Simulation summary

Compound  Symmetry  Method  Remark  Mean distance from the Ir site to its 6 nearest neighbours [Å]
WMo₂IrO₈  No. 10  r2SCAN  doubtful  2.022